Calculated properties

Crystal  Symmetry  System  Method  Remark  Isotropic ⁹¹Zr hyperfine coupling a [MHz]
baddeleyite (ZrO₂)  -  Ge_{Zr}–Sc_{Zr} pair, charge 0, spin 1/2, about C1 symmetry, nucleus: Zr with 7 O at 2.04 to 2.32 Å, 3.68 Å from the atom with the most spin  DD-PBE0 on HSE06 geometries  a lower, rearranged state exists; the isotropic part is numerically unsure by about 3 MHz; the isotropic part lacks core polarization  2.44
HfZrO₄  #7  Pt_{Hf}, polar orthorhombic phase, Hf and Zr in alternate (001) planes, charge -1, spin 1/2, about C1 symmetry, nucleus: Zr with 7 O at 2.03 to 2.28 Å, 3.22 Å from the atom with the most spin  HSE06  hardly checked against measurements for such a metal; the isotropic part is numerically unsure by about 3 MHz; the isotropic part lacks core polarization  3.54